Simulation summary

Formula & Space group & Case & Functional & Remark & Result \\
\hline
Ba2ZnHgO4 & P21/m & 2 + 2 superlattice & r2SCAN meta-GGA & - & Zn–neighbour distance averaged over the 2 closest atoms 1.755 Å \\
perovskite-type RbNbO3 & Amm2 & - & r2SCAN meta-GGA & - & formation energy from the elements -2.75 eV atom⁻¹ \\
PbTiS₃ & Pm3̄m & - & PET-MAD-S 1.6 (machine-learned potential) & - & V/N 21.6 Å³/atom \\
KGdS₂ & R3̄m & - & r2SCAN meta-GGA & - & harmonic mean of the directional hole effective masses 0.529 mₑ; maximum spin magnetic moment on a single atom 6.766 Bohr magnetons \\
Nb₂Mo₂C₃ & R3m & periodic 4/4 multilayer & r2SCAN+SOC & - & near-Fermi-level density of states (DOS, window half-width ≈ 0.4 eV) 0.395 states/eV per atom \\
Hg₂SeS & P4̄m2 & periodic 1/1 multilayer & CHGNet 0.3.0 (machine-learned potential) & - & B0 44 GPa \\
NbRu & P4/mmm & - & HSE06 hybrid DFT & doubtful: it includes the strain energy of another functional's geometry & formation energy from the elements -0.33 eV atom⁻¹ \\
SrCaAg₂As₂ & P3̄m1 & - & DFT-LDA & - & V/N 22.2 Å³/atom \\
Cs₆TeSe₅ & P31m & - & GGA-PBEsol & doubtful & me* 0.30 mₑ \\
NiPtAu₂Ag₄ & Pc & periodic 2/2 multilayer & GGA-PBEsol & - & net spin moment 0.05 μB per atom \\
HfMn2As2 & I4/mmm & - & PET-OMat-S (machine-learned potential) & - & single-crystal elastic constant C44 48.21 GPa; highest zone-center phonon frequency of the computed cell 371.1 cm-1; VRH Poisson's ratio 0.351; polycrystalline longitudinal elastic wave velocity vl 5.054 km s⁻¹; polycrystalline transverse sound velocity 2.421 km s⁻¹; Debye characteristic temperature from elastic data 328.5 K \\
Hf₃Ti₃Al₂ & P2₁/m & periodic 2/2 multilayer & rMS-RPBEl & doubtful: it includes the strain energy of another functional's geometry & formation energy from the elements -0.21 eV atom⁻¹ \\